crystal; symmetry; functional; remark; formation energy [eV/atom]; measured
In4GaAs2Bi3; R3m; TPSS; doubtful: it includes the strain energy of another functional's geometry; 0.0; -
Cu3Al; I4/mmm, No. 139; r2SCAN meta-GGA; -; -0.2; Cu3Al (phase not stated): formation enthalpy = -16.8 kcal/mol (298 K)